Relaxed structures from a DFT study of interstitial H in Bi3SbTe6 (R-3m)

They can include metastable forms and reference structures, such as a clean host or a free molecule. Learned potentials proposed many of the starting structures, and made any amorphous part.

A periodic cell (Bi18HSb6Te36, charge +1), relaxed in r2SCAN+rVV10 with forces of up to 0.37 eV/Å left:
61
Lattice="-4.3691 -2.5225 -10.4233 8.7383 5.045 -10.4233 0 -15.1351 0" pbc="T T T"
Te 4.384 -5.059 -20.796
Sb 4.378 -7.376 -18.968
Bi 4.374 -0.031 -18.788
Te 4.377 -10.049 -17.062
Te 2.27 -6.325 -17.113
Te 2.143 1.204 -17.081
Te 4.38 -2.529 -17.008
H 4.384 -11.257 -15.767
Te 0.02 -12.696 -14.171
Te 2.267 -8.805 -14.163
Te 6.512 -8.802 -14.175
Te 0.024 -5.066 -14.239
Te 4.392 -5.13 -14.179
Te 6.612 -1.247 -14.155
Te 4.399 2.483 -14.208
Te 2.147 -1.259 -14.149
Bi -2.149 -11.378 -12.48
Bi 2.21 -11.352 -12.452
Bi -2.12 -3.785 -12.458
Bi 2.199 -3.824 -12.475
Bi 6.598 -3.828 -12.484
Bi 6.575 -11.331 -12.446
Bi 0.032 -7.564 -12.44
Sb 4.403 -7.571 -12.442
Bi 4.391 -0.116 -12.351
Sb 0.033 -0.01 -12.439
Te -2.167 -13.884 -10.418
Te 0.018 -10.103 -10.415
Te 4.386 -10.098 -10.413
Te -2.167 -6.316 -10.419
Te 2.209 -6.323 -10.409
Te 6.576 -6.314 -10.411
Te 4.399 -2.554 -10.424
Te -4.35 -2.543 -10.412
Te 0.023 -2.536 -10.409
Te 2.201 1.25 -10.411
Te 6.57 1.249 -10.422
Bi 0.006 -12.634 -8.369
Bi 6.541 -8.88 -8.373
Bi 2.187 -8.849 -8.359
Sb 0.016 -5.062 -8.413
Bi -2.145 -1.298 -8.371
Bi 2.185 -1.268 -8.352
Sb 4.364 2.505 -8.405
Bi -2.155 -8.789 -8.34
Bi 4.38 -5.121 -8.325
Bi 6.545 -1.231 -8.341
Te -2.226 -11.363 -6.695
Te 2.26 -11.404 -6.66
Te -2.105 -3.837 -6.671
Te 2.149 -3.83 -6.664
Te 4.381 -7.608 -6.58
Te 0.035 -7.498 -6.638
Te 0.015 -0.015 -6.596
Te 4.375 0.076 -6.64
Te 0.034 -10.122 -3.816
Te 0.018 -2.583 -3.764
Te 2.156 -6.289 -3.749
Te 2.261 1.281 -3.742
Sb 0.03 -4.988 -2.096
Bi 0.035 -12.613 -2.025

A periodic cell (Bi18HSb6Te36, charge -1), relaxed in r2SCAN+rVV10 with forces of up to 0.21 eV/Å left:
61
Lattice="-4.3691 -2.5225 -10.4233 8.7383 5.045 -10.4233 0 -15.1351 0" pbc="T T T"
Sb 4.373 -7.607 -18.876
Bi 4.285 -0.011 -18.766
Te 4.368 -10.02 -17.124
Te 2.279 -6.335 -17.122
Te 4.412 -2.537 -17.039
Te 2.178 1.257 -17.021
Te 4.439 -12.57 -14.282
Te 2.158 -1.247 -14.253
Te -0.003 -12.646 -14.249
Te 2.261 -8.742 -14.183
Te 0.013 -5.079 -14.194
Te 4.379 -5.11 -14.155
Te 6.664 -1.238 -14.185
Te 6.484 -8.783 -14.137
Bi 2.231 -11.361 -12.535
Bi -2.171 -11.335 -12.483
Bi -2.163 -3.754 -12.478
Bi 2.207 -3.777 -12.481
Sb 0.066 0.036 -12.541
Bi 4.383 0.047 -12.536
Bi 6.551 -11.348 -12.431
Bi -0.004 -7.582 -12.434
Sb 4.376 -7.618 -12.379
Bi 6.539 -3.779 -12.434
Te 2.099 1.211 -10.754
Te -2.13 -13.866 -10.42
Te -4.348 -10.087 -10.419
Te 0.042 -10.131 -10.406
Te 4.348 -10.11 -10.434
Te -2.184 -6.29 -10.416
Te 2.196 -6.29 -10.419
Te 6.569 -6.313 -10.416
Te -4.368 -2.522 -10.418
Te 0.034 -2.482 -10.42
Te 4.356 -2.466 -10.407
Te 6.525 1.258 -10.437
Sb -0.033 -5.02 -8.456
Bi -2.159 -8.815 -8.42
Bi 2.2 -8.784 -8.382
Bi 4.392 -5.033 -8.421
Bi -2.206 -1.277 -8.409
Bi 6.602 -1.271 -8.386
Bi 0.021 -12.645 -8.273
Bi 6.504 -8.895 -8.34
Bi 2.168 -1.227 -8.27
H 2.376 1.363 -7.988
Sb 3.942 2.277 -8.049
Te -2.218 -11.395 -6.701
Te 0.024 -7.466 -6.698
Te -2.127 -3.827 -6.7
Te 2.13 -3.793 -6.701
Te 4.38 -7.525 -6.611
Te 2.138 -11.203 -6.452
Te -0.084 -0.05 -6.549
Te 4.477 -0.113 -6.453
Te -0.028 -10.064 -3.775
Te 2.156 1.246 -3.839
Te 2.133 -6.261 -3.736
Te -0.003 -2.603 -3.718
Bi 0.038 -12.608 -2.054
Sb -0.042 -5.012 -1.962

A periodic cell (Bi18HSb6Te36, atomic moments summing to 0.5 μB), relaxed in r2SCAN+rVV10 with forces of up to 0.15 eV/Å left:
61
Lattice="-4.3691 -2.5225 -10.4233 8.7383 5.045 -10.4233 0 -15.1351 0" pbc="T T T"
Sb 4.383 -7.426 -18.946
Bi 4.377 -0.021 -18.803
Te 2.274 -6.345 -17.102
Te 2.144 1.203 -17.089
Te 4.37 -10.021 -17.044
Te 4.385 -2.528 -17.023
H 4.382 -11.337 -15.794
Te 0.034 -12.693 -14.171
Te 2.269 -8.822 -14.163
Te 6.51 -8.791 -14.165
Te 0.028 -5.055 -14.227
Te 4.381 -5.124 -14.173
Te 6.616 -1.241 -14.151
Te 4.409 2.413 -14.16
Te 2.15 -1.244 -14.134
Bi -2.156 -11.353 -12.482
Bi 0.034 -7.562 -12.453
Bi -2.152 -3.793 -12.472
Bi 2.198 -3.812 -12.455
Bi 6.603 -3.805 -12.483
Bi 6.607 3.783 -12.456
Bi 2.224 -11.375 -12.449
Sb 4.409 -7.567 -12.432
Sb 0.027 -0.002 -12.431
Bi 4.393 -0.087 -12.347
Te -2.174 -13.862 -10.432
Te 0.02 -10.108 -10.423
Te 4.39 -10.106 -10.401
Te -2.162 -6.301 -10.426
Te 2.202 -6.325 -10.407
Te 6.567 -6.324 -10.417
Te 4.39 -2.579 -10.38
Te -4.347 -2.52 -10.419
Te 0.013 -2.528 -10.405
Te 2.203 1.237 -10.397
Te 6.582 1.259 -10.409
Bi 0.002 -12.641 -8.374
Bi 2.195 -8.856 -8.368
Bi 6.532 -8.863 -8.368
Bi -2.172 -8.805 -8.369
Sb 0.011 -5.062 -8.407
Bi -2.153 -1.27 -8.36
Bi 2.181 -1.281 -8.358
Sb 4.375 2.496 -8.41
Bi 4.379 -5.089 -8.347
Bi 6.556 -1.261 -8.348
Te -2.24 -11.38 -6.706
Te 2.261 -11.411 -6.669
Te 0.017 -7.51 -6.654
Te -2.104 -3.817 -6.674
Te 2.143 -3.84 -6.651
Te 4.373 -7.605 -6.589
Te 0.014 -0.005 -6.59
Te 4.387 0.052 -6.643
Te 0.026 -10.089 -3.825
Te 2.151 -6.258 -3.761
Te 0.026 -2.553 -3.773
Te 2.268 1.302 -3.736
Bi 0.033 -12.597 -2.025
Sb 0.032 -5.067 -2.022
Te 0.025 -7.514 -0.045

A periodic cell (Bi18HSb6Te36, charge +1), relaxed in r2SCAN+rVV10 with forces of up to 0.21 eV/Å left:
61
Lattice="-4.3691 -2.5225 -10.4233 8.7383 5.045 -10.4233 0 -15.1351 0" pbc="T T T"
Sb 4.388 -7.61 -18.832
Bi 4.296 -0.027 -18.757
Te 2.115 -13.896 -17.065
Te 4.388 -10.04 -17.089
Te 2.3 -6.357 -17.085
Te 4.364 -2.551 -16.998
Te 0.011 -12.699 -14.165
Te 2.256 -8.806 -14.183
Te 6.506 -8.808 -14.161
Te 4.388 -5.118 -14.171
Te 0.084 -5.014 -14.188
Te 6.595 -1.258 -14.204
Te 2.148 -1.24 -14.167
Te 4.393 2.516 -14.239
Bi -2.173 -11.375 -12.456
Bi 2.22 -11.35 -12.475
Bi 0.053 -7.576 -12.467
Sb 4.393 -7.575 -12.45
Bi -2.145 -3.764 -12.462
Bi 6.599 -3.817 -12.465
Bi 4.378 0.019 -12.461
Bi 6.56 3.774 -12.453
Bi 2.257 -3.766 -12.413
Sb 0.025 -0.006 -12.442
Te -2.16 -13.897 -10.42
Te -4.36 -10.104 -10.423
Te 0.01 -10.098 -10.421
Te 4.381 -10.086 -10.425
Te -2.236 -6.358 -10.407
Te 2.183 -6.299 -10.402
Te 6.563 -6.315 -10.412
Te 0.024 -2.556 -10.399
Te -4.352 -2.541 -10.416
Te 4.413 -2.519 -10.408
Te 6.565 1.244 -10.421
Te 2.202 1.253 -10.413
Sb -0.269 -5.223 -8.612
Bi 0.004 -12.645 -8.368
Sb 4.372 -12.597 -8.409
Bi 2.188 -8.838 -8.378
Bi 6.545 -8.836 -8.373
Bi 4.438 -5.063 -8.357
Bi -2.167 -1.286 -8.372
Bi 6.582 -1.267 -8.367
Bi 2.23 -1.205 -8.367
Bi -2.22 -8.915 -8.338
H 1.206 -4.329 -7.285
Te 2.256 -11.389 -6.668
Te -0.023 -7.528 -6.695
Te -2.142 -3.86 -6.694
Te 4.407 0.106 -6.665
Te -2.227 -11.431 -6.642
Te 4.379 -7.575 -6.61
Te 0.022 -0.014 -6.608
Te 2.511 -3.601 -6.364
Te 0.025 -10.102 -3.816
Te 2.142 -6.291 -3.75
Te 0.013 -2.597 -3.747
Te 2.257 1.282 -3.749
Sb -0.046 -5.093 -2.117
Bi 0.035 -12.616 -2.037

A periodic cell (Bi18HSb6Te36, charge +1), relaxed in r2SCAN+rVV10 with forces of up to 0.38 eV/Å left:
61
Lattice="-4.3691 -2.5225 -10.4233 8.7383 5.045 -10.4233 0 -15.1351 0" pbc="T T T"
Sb 4.363 -7.55 -18.832
Bi 4.421 0.023 -18.789
Te 2.152 -13.883 -17.125
Te 4.374 -10.003 -17.106
Te 2.26 -6.32 -17.117
Te 4.387 -2.504 -17.054
H 1.085 -1.825 -15.66
Te 0.022 -5.031 -14.267
Te 4.417 2.551 -14.255
Te 0.016 -12.662 -14.204
Te 2.261 -8.783 -14.202
Te 6.519 -8.761 -14.216
Te 4.387 -5.091 -14.207
Te 2.145 -1.21 -14.213
Te 6.65 -1.195 -14.189
Sb -0.009 -15.084 -12.456
Bi -2.157 -11.336 -12.507
Bi 2.229 -11.337 -12.496
Bi 6.583 -11.295 -12.509
Bi 0.038 -7.547 -12.488
Sb 4.402 -7.528 -12.488
Bi -2.185 -3.794 -12.539
Bi 2.205 -3.799 -12.494
Bi 6.6 -3.761 -12.496
Bi 4.522 0.1 -12.405
Te -2.164 -13.859 -10.454
Te 0.019 -10.078 -10.451
Te 2.201 -6.287 -10.451
Te 6.568 -6.285 -10.452
Te 2.208 1.272 -10.45
Te 6.588 1.287 -10.477
Te 4.387 -10.077 -10.443
Te -2.169 -6.287 -10.448
Te 0.007 -2.515 -10.425
Te 4.384 -2.502 -10.45
Bi 2.067 -1.318 -8.496
Bi -2.202 -16.369 -8.39
Bi 0.01 -12.616 -8.406
Sb 4.378 -12.556 -8.44
Bi -2.179 -8.821 -8.412
Bi 2.201 -8.82 -8.4
Bi 6.551 -8.801 -8.415
Sb -0.001 -5.074 -8.414
Bi 4.373 -5.052 -8.406
Bi 6.604 -1.261 -8.411
Te -2.218 -11.368 -6.699
Te 2.266 -11.364 -6.7
Te 0.018 -7.501 -6.686
Te -2.102 -3.794 -6.672
Te 2.125 -3.814 -6.713
Te 4.395 0.086 -6.687
Te -0.002 -15.134 -6.649
Te 4.382 -7.557 -6.635
Te 2.254 -13.826 -3.773
Te 0.021 -10.07 -3.844
Te 2.165 -6.258 -3.793
Te 0.009 -2.571 -3.805
Bi 0.02 -12.57 -2.065
Sb 0.07 -5.031 -2.062
Te 0.021 -7.547 -0.027
Te 0.023 0.015 -0.028

A periodic cell (Bi18HSb6Te36, atomic moments summing to 0.6 μB), relaxed in r2SCAN+rVV10 with forces of up to 0.36 eV/Å left:
61
Lattice="-4.3691 -2.5225 -10.4233 8.7383 5.045 -10.4233 0 -15.1351 0" pbc="T T T"
Te 4.364 -12.6 -20.837
Sb 4.351 -7.569 -18.826
Bi 4.353 0.011 -18.759
Te 2.096 -13.88 -17.087
Te 4.355 -10.002 -17.077
Te 2.251 -6.318 -17.095
Te 4.36 -2.52 -17.019
Te 6.875 -8.993 -14.467
Te 0.008 -12.669 -14.162
Te 4.362 -12.587 -14.241
Te 0.004 -5.03 -14.228
Te 2.144 -1.214 -14.186
Te 6.619 -1.221 -14.179
Te 2.231 -8.747 -14.12
Te 4.344 -5.094 -14.146
H 5.539 -8.207 -13.384
Bi -2.178 -11.356 -12.464
Bi -0.046 -7.538 -12.454
Bi 6.587 -3.787 -12.474
Bi 2.175 -3.732 -12.47
Bi 4.394 0.036 -12.472
Bi 6.595 3.774 -12.508
Sb 0.036 -15.11 -12.424
Bi 2.209 -11.324 -12.449
Bi -2.151 -3.782 -12.43
Sb 4.191 -7.431 -12.289
Te -2.182 -13.879 -10.436
Te 2.204 -13.857 -10.421
Te -4.357 -10.092 -10.414
Te -0.005 -10.084 -10.41
Te 4.362 -10.041 -10.431
Te -2.212 -6.286 -10.388
Te 6.559 -6.313 -10.442
Te -0.015 -2.508 -10.408
Te 4.407 -2.524 -10.448
Te 6.555 1.288 -10.429
Te 2.042 -6.218 -10.307
Bi 0 -12.634 -8.383
Sb 4.354 -12.592 -8.407
Bi -2.212 -8.827 -8.357
Bi 2.167 -8.816 -8.356
Bi 6.523 -8.808 -8.382
Bi 4.371 -5.058 -8.368
Sb -0.03 -5.039 -8.351
Bi 2.213 -1.27 -8.431
Bi 6.567 -1.249 -8.388
Bi -2.209 -16.399 -8.35
Te -2.244 -11.394 -6.66
Te 2.233 -11.379 -6.664
Te 2.147 -3.801 -6.671
Te 4.385 0.088 -6.696
Te 4.36 -7.554 -6.594
Te -0.019 -7.49 -6.633
Te -2.207 -3.758 -6.592
Te 0.067 -0.037 -6.642
Te 0.021 -10.09 -3.83
Te 2.119 -6.269 -3.754
Te 0.017 -2.616 -3.728
Te 2.312 1.29 -3.737
Bi 0.069 -12.617 -2.091
Sb 0.008 -5.046 -1.999

A periodic cell (Bi18HSb6Te36, atomic moments summing to 0.6 μB), relaxed in r2SCAN+rVV10 with forces of up to 0.16 eV/Å left:
61
Lattice="-4.3691 -2.5225 -10.4233 8.7383 5.045 -10.4233 0 -15.1351 0" pbc="T T T"
Sb 4.364 -7.57 -18.877
Bi 4.35 0.001 -18.85
Te 2.118 -13.879 -17.143
Te 4.368 -10.024 -17.131
Te 2.256 -6.353 -17.138
Te 4.359 -2.49 -17.058
Te 4.374 -12.585 -14.274
Te 6.521 -8.763 -14.263
Te 0.013 -5.075 -14.265
Te 4.377 -4.955 -14.318
Te -0.009 -12.663 -14.207
Te 2.218 -8.792 -14.227
Te 2.126 -1.196 -14.199
Te 6.609 -1.174 -14.204
Sb 4.399 -7.471 -12.621
Sb 0.021 -15.11 -12.462
Bi -2.192 -11.335 -12.491
Bi 2.204 -11.339 -12.515
Bi 6.568 -11.318 -12.518
Bi 0.009 -7.555 -12.468
Bi -2.149 -3.777 -12.499
Bi 2.197 -3.752 -12.519
Bi 6.57 -3.741 -12.526
Bi 4.381 0.05 -12.481
Te 4.372 -9.799 -10.653
Te -2.182 -13.867 -10.456
Te -2.191 -6.298 -10.453
Te 2.189 -6.29 -10.46
Te 6.557 -6.267 -10.491
Te 4.369 -2.505 -10.457
Te 8.72 -2.5 -10.452
Te -0.006 -10.095 -10.438
Te 0.014 -2.519 -10.447
Te 2.205 1.265 -10.409
Te 6.524 1.299 -10.434
H 4.34 -11.395 -9.49
Sb -0.011 -5.058 -8.453
Bi -0.011 -12.63 -8.405
Bi -2.221 -8.824 -8.409
Bi 2.167 -8.808 -8.412
Bi 6.538 -8.789 -8.429
Bi 4.356 -5.062 -8.432
Bi -2.174 -1.265 -8.409
Bi 2.175 -1.294 -8.355
Bi 6.535 -1.277 -8.361
Sb 4.348 2.347 -8.238
Te -2.246 -11.376 -6.697
Te 2.242 -11.386 -6.692
Te -0.001 -7.513 -6.703
Te 2.116 -3.863 -6.703
Te -2.124 -3.813 -6.712
Te 4.36 -7.561 -6.648
Te -0.004 -0.003 -6.626
Te 4.358 -0.248 -6.462
Te 0.007 -10.063 -3.857
Te 2.11 -6.255 -3.756
Te 0.009 -2.565 -3.79
Te 2.263 1.307 -3.786
Bi 0.023 -12.569 -2.092
Sb 0 -5.008 -2.034
Te 0.005 -15.117 -0.045

A periodic cell (Bi18HSb6Te36, charge -1), relaxed in r2SCAN+rVV10 with forces of up to 0.20 eV/Å left:
61
Lattice="-4.3691 -2.5225 -10.4233 8.7383 5.045 -10.4233 0 -15.1351 0" pbc="T T T"
Sb 4.358 -7.574 -18.886
Bi 4.31 -0.015 -18.881
Te 2.076 -13.899 -17.162
Te 4.349 -10.004 -17.169
Te 2.278 -6.341 -17.171
Te 4.363 -2.516 -17.084
Te 4.295 -12.568 -14.263
Te -0.015 -12.67 -14.238
Te 2.22 -8.755 -14.205
Te 6.487 -8.793 -14.24
Te 4.352 -5.105 -14.219
Te 0.066 -5.002 -14.225
Te 2.117 -1.228 -14.218
Te 6.598 -1.226 -14.226
Bi -2.174 -11.365 -12.553
Bi 6.537 -11.315 -12.555
Bi 6.567 -3.771 -12.555
Bi 4.378 0.02 -12.556
Bi 2.143 -11.335 -12.524
Bi -0.003 -7.532 -12.495
Bi -2.161 -3.788 -12.5
Bi 2.207 -3.759 -12.455
Sb 4.306 -7.503 -12.415
Sb 0.012 -0.074 -12.419
Te -2.185 -13.875 -10.497
Te 2.17 -13.848 -10.503
Te -0.045 -10.083 -10.47
Te 4.36 -10.075 -10.494
Te -2.187 -6.296 -10.463
Te 2.178 -6.286 -10.469
Te 6.574 -6.319 -10.502
Te 0.005 -2.527 -10.468
Te 4.405 -2.49 -10.482
Te 6.526 1.266 -10.486
Bi -2.217 -16.371 -8.464
Bi -0.02 -12.656 -8.454
Sb 4.345 -12.607 -8.463
Bi -2.233 -8.851 -8.456
Bi 2.179 -8.854 -8.465
Bi 6.502 -8.813 -8.455
Bi 4.399 -5.044 -8.481
Bi 2.187 -1.228 -8.478
Bi 6.573 -1.24 -8.45
Sb -0.009 -5.041 -7.401
Te 4.376 0.11 -6.752
Te -2.262 -11.415 -6.743
Te 2.24 -11.4 -6.747
Te 4.342 -7.546 -6.687
Te -0.005 -0.02 -6.679
Te -0.024 -7.89 -6.595
Te -2.492 -3.625 -6.599
Te 2.508 -3.594 -6.626
H 0.034 -5.011 -5.661
Te -0.006 -10.158 -3.843
Te 2.114 -6.255 -3.78
Te -0.002 -2.588 -3.781
Te 2.255 1.271 -3.792
Bi -0.013 -12.64 -2.108
Sb 0.06 -4.997 -1.975
Te -0.017 -7.573 -0.058
Te -0.022 -0.022 -0.051

A periodic cell (Bi18HSb6Te36, charge +1), relaxed in r2SCAN+rVV10 with forces of up to 0.13 eV/Å left:
61
Lattice="-4.3691 -2.5225 -10.4233 8.7383 5.045 -10.4233 0 -15.1351 0" pbc="T T T"
Sb 4.353 -7.564 -18.811
Bi 4.329 -0.011 -18.789
Te 2.124 -13.888 -17.084
Te 4.358 -10.012 -17.078
Te 2.252 -6.322 -17.086
Te 4.366 -2.52 -17.022
Te 6.845 -8.985 -14.457
Te 0.01 -12.664 -14.167
Te 4.374 -12.6 -14.236
Te -0.003 -5.023 -14.239
Te 2.125 -1.189 -14.194
Te 6.611 -1.225 -14.165
Te 2.23 -8.746 -14.11
Te 4.327 -5.094 -14.113
H 5.624 -8.202 -13.462
Bi -2.18 -11.341 -12.476
Bi 2.204 -11.326 -12.451
Bi -0.072 -7.544 -12.487
Bi 6.586 -3.788 -12.47
Bi 2.158 -3.701 -12.485
Bi 4.381 0.028 -12.473
Bi 6.599 3.742 -12.484
Sb 0.033 -15.096 -12.423
Bi -2.151 -3.778 -12.441
Sb 4.11 -7.393 -12.182
Te -4.363 -17.652 -10.421
Te -2.189 -13.869 -10.431
Te 2.197 -13.857 -10.414
Te -4.361 -10.091 -10.413
Te -0.002 -10.081 -10.419
Te 4.37 -10.062 -10.428
Te -2.187 -6.292 -10.402
Te 6.544 -6.304 -10.422
Te 2.116 -6.246 -10.407
Te -0.006 -2.509 -10.399
Te 4.389 -2.524 -10.429
Te 6.56 1.277 -10.431
Bi -2.206 -16.368 -8.378
Bi -0.002 -12.617 -8.381
Sb 4.354 -12.608 -8.392
Bi -2.213 -8.825 -8.377
Bi 2.183 -8.838 -8.352
Bi 6.529 -8.817 -8.383
Bi 4.389 -5.055 -8.356
Bi 2.221 -1.282 -8.424
Bi 6.568 -1.259 -8.374
Sb -0.09 -5.003 -8.275
Te -2.245 -11.381 -6.668
Te 2.242 -11.378 -6.663
Te 2.143 -3.798 -6.659
Te 0.052 -0.028 -6.657
Te 4.384 0.079 -6.68
Te 4.378 -7.567 -6.599
Te -0.005 -7.507 -6.645
Te -2.164 -3.782 -6.62
Te 0.015 -10.087 -3.826
Te 2.102 -6.276 -3.771
Te 0.022 -2.612 -3.736
Te 2.289 1.298 -3.741
Bi 0.09 -12.602 -2.063
Sb 0.003 -5.049 -1.996

A periodic cell (Bi18HSb6Te36, charge -1), relaxed in r2SCAN+rVV10 with forces of up to 0.33 eV/Å left:
61
Lattice="-4.3691 -2.5225 -10.4233 8.7383 5.045 -10.4233 0 -15.1351 0" pbc="T T T"
Te 4.366 -12.599 -20.834
Sb 4.358 -7.576 -18.833
Bi 4.358 0.03 -18.737
Te 2.075 -13.865 -17.09
Te 4.365 -10.002 -17.093
Te 2.253 -6.319 -17.106
Te 4.36 -2.519 -17.017
Te 6.997 -9.046 -14.53
Te 0.013 -12.677 -14.159
Te 4.351 -12.567 -14.242
Te 4.375 -5.105 -14.182
Te 0.015 -5.038 -14.229
Te 2.177 -1.231 -14.181
Te 6.634 -1.222 -14.193
Te 2.215 -8.746 -14.119
H 5.392 -8.177 -13.269
Bi 6.6 -11.302 -12.551
Bi -2.177 -11.38 -12.457
Bi 6.585 -3.787 -12.479
Bi 2.204 -3.75 -12.487
Bi 4.417 0.049 -12.471
Bi 2.211 -11.319 -12.443
Bi -0.038 -7.538 -12.435
Bi -2.142 -3.784 -12.425
Sb 0.035 0.009 -12.422
Sb 4.124 -7.388 -12.271
Te 6.572 -6.325 -10.465
Te 4.432 -2.533 -10.478
Te -2.17 -13.893 -10.442
Te -4.349 -10.099 -10.415
Te -0.008 -10.083 -10.405
Te 4.353 -10.016 -10.427
Te -2.226 -6.285 -10.369
Te -0.003 -2.517 -10.426
Te 2.222 1.277 -10.436
Te 6.558 1.303 -10.419
Te 1.939 -6.177 -10.199
Bi 2.211 -1.265 -8.461
Bi -0.002 -12.663 -8.401
Sb 4.351 -12.583 -8.415
Bi 2.155 -8.807 -8.356
Bi 6.52 -8.8 -8.389
Bi 4.363 -5.057 -8.375
Bi 6.566 -1.229 -8.406
Bi -2.213 -8.837 -8.342
Sb -0.027 -5.046 -8.335
Bi -2.196 -1.282 -8.34
Te -2.235 -11.415 -6.653
Te 2.225 -11.387 -6.667
Te 2.159 -3.79 -6.674
Te 0.116 -0.06 -6.669
Te 4.387 0.09 -6.712
Te -0.035 -7.49 -6.607
Te 4.351 -7.544 -6.596
Te -2.271 -3.726 -6.54
Te 0.025 -10.098 -3.839
Te 2.133 -6.268 -3.737
Te 0.019 -2.62 -3.71
Te 2.354 1.274 -3.737
Bi 0.036 -12.655 -2.154
Sb 0.008 -5.045 -1.988

A periodic cell (Bi18HSb6Te36, charge +1), relaxed in r2SCAN+rVV10 with forces of up to 0.14 eV/Å left:
61
Lattice="-4.3691 -2.5225 -10.4233 8.7383 5.045 -10.4233 0 -15.1351 0" pbc="T T T"
Sb 4.363 -7.59 -18.843
Bi 4.377 -0.033 -18.826
Te 2.158 -13.877 -17.115
Te 4.36 -10.028 -17.098
Te 2.254 -6.36 -17.118
Te 4.421 -2.552 -17.05
Te 0.012 -5.073 -14.265
Te 4.377 2.504 -14.261
Te 0.003 -12.699 -14.202
Te 2.245 -8.824 -14.193
Te 6.507 -8.817 -14.206
Te 4.373 -5.139 -14.2
Te 6.618 -1.253 -14.194
Te 2.189 -1.215 -14.149
Bi -2.238 -3.858 -12.586
Sb 0.013 -15.121 -12.466
Bi -2.169 -11.376 -12.489
Bi 2.208 -11.377 -12.493
Bi 0.017 -7.585 -12.476
Sb 4.386 -7.572 -12.486
Bi 2.204 -3.82 -12.49
Bi 6.583 -3.808 -12.493
Bi 6.552 3.769 -12.503
Bi 4.439 0.024 -12.445
Te -2.188 -6.329 -10.455
Te -0.093 -2.601 -10.472
Te -2.177 -13.898 -10.444
Te 0.017 -10.118 -10.448
Te 4.376 -10.132 -10.425
Te 2.193 -6.327 -10.445
Te 6.557 -6.312 -10.447
Te 4.377 -2.525 -10.427
Te 2.204 1.231 -10.43
Te 6.578 1.254 -10.434
Bi 1.916 -1.447 -8.649
Bi -2.241 -16.416 -8.374
Bi 0.002 -12.663 -8.399
Sb 4.408 -12.562 -8.423
Bi -2.174 -8.873 -8.409
Bi 2.192 -8.854 -8.397
Bi 6.537 -8.819 -8.412
Sb -0.033 -5.136 -8.396
Bi 4.364 -5.082 -8.407
Bi 6.629 -1.283 -8.384
H 3.399 -0.553 -7.188
Te -2.226 -11.411 -6.691
Te 2.257 -11.401 -6.699
Te 0.007 -7.547 -6.67
Te -2.139 -3.853 -6.677
Te 2.107 -3.848 -6.736
Te -0.004 -0.056 -6.666
Te 4.367 -7.584 -6.631
Te 4.714 0.239 -6.4
Te 0.011 -10.108 -3.828
Te 2.134 -6.292 -3.772
Te -0.036 -2.638 -3.823
Te 2.244 1.273 -3.769
Bi 0.008 -12.618 -2.058
Sb 0.02 -5.078 -2.045
Te -0.004 -7.584 -0.014
Te 0.003 -0.029 -0.029

A periodic cell (Bi18HSb6Te36, atomic moments summing to 0.6 μB), relaxed in r2SCAN+rVV10:
61
Lattice="-4.3691 -2.5225 -10.4233 8.7383 5.045 -10.4233 0 -15.1351 0" pbc="T T T"
Te 4.372 -5.087 -20.823
Sb 4.374 -7.597 -18.816
Bi 4.345 -0.052 -18.766
Te 2.081 -13.931 -17.058
Te 4.411 -10.1 -17.093
Te 2.242 -6.381 -17.086
Te 4.332 -2.555 -16.982
H 3.312 -9.413 -15.612
Te -0.008 -12.711 -14.181
Te 2.194 -8.777 -14.174
Te 6.509 -8.841 -14.167
Te 0.001 -5.086 -14.244
Te 4.397 -5.15 -14.19
Te 2.157 -1.271 -14.213
Te 6.605 -1.257 -14.173
Te 4.362 2.502 -14.233
Bi -2.181 -11.381 -12.462
Bi 2.185 -11.38 -12.474
Bi -2.162 -3.806 -12.489
Bi 2.197 -3.82 -12.504
Bi 6.583 -3.816 -12.463
Sb 0.012 -0.029 -12.451
Bi 4.367 -0.017 -12.466
Bi 6.551 3.75 -12.45
Sb 4.418 -7.578 -12.431
Bi -0.103 -7.524 -12.365
Te 0.035 -2.576 -10.458
Te -2.163 -13.921 -10.442
Te -0.021 -10.103 -10.402
Te 4.36 -10.114 -10.409
Te -2.242 -6.315 -10.371
Te 2.196 -6.336 -10.422
Te 6.558 -6.348 -10.433
Te 4.373 -2.552 -10.426
Te 2.175 1.24 -10.433
Te 6.54 1.23 -10.405
Te 8.732 5.006 -10.422
Bi -2.096 -1.347 -8.472
Bi -0.015 -12.659 -8.376
Bi 2.169 -8.852 -8.381
Bi 6.502 -8.879 -8.365
Bi -2.222 -8.849 -8.356
Sb -0.015 -5.102 -8.375
Bi 4.35 -5.095 -8.383
Bi 2.181 -1.295 -8.376
Bi 6.551 -1.292 -8.365
Sb 4.348 2.487 -8.388
Te -2.243 -11.418 -6.661
Te 2.222 -11.407 -6.671
Te -2.115 -3.843 -6.677
Te 2.129 -3.847 -6.667
Te 4.359 0.03 -6.66
Te 4.352 -7.593 -6.6
Te -0.009 -7.528 -6.645
Te -0.008 -0.047 -6.63
Te 0.01 -10.121 -3.806
Te 2.244 1.255 -3.766
Te 2.123 -6.292 -3.724
Te -0.013 -2.628 -3.75
Bi 0.02 -12.635 -2.033
Sb -0.019 -5.065 -2.029
